DFT results

One impact of a neutral 25 eV Ar atom on HF-treated α-cristobalite SiO2(101), 4.9 single silanols and 2.5 added HF per nm² (impinging along the normal, aimed 0.1 Å from the highest Si, with the line 0.65 Å from an F atom 0.4 Å over the top and 0.10 Å from an Si atom 1.1 Å under the top, surface at 0 K) was studied in r2SCAN molecular dynamics (remark: not checked against measurements; the total energy wasn't well conserved; one trajectory, not a mean), where its E_kin(reflected Ar) equals 1.62 eV and its energy ratio E_1/E_0 of the scattered Ar projectile equals 6.5 %.
Within r2SCAN molecular dynamics, one impact of a neutral 15 eV Ar atom on Si(100)-(2×1) with H-saturated dimers (1 H on each dimer Si) (normal incidence aimed 1.92 Å from one Si and 0.14 Å from another, these lying 1.2 Å and 2.5 Å below the top respectively, slab at 0 K) (remark: not checked against measurements; one trajectory, not a mean) is found to have an E_kin(reflected Ar) of 0.70 eV, an energy ratio E_1/E_0 of the scattered Ar projectile of 4.7 %, an angle of reflection θ_r of Ar relative to the normal of 14 degrees and a θ_scat of reflected Ar (measured from the incident direction) of 166 degrees.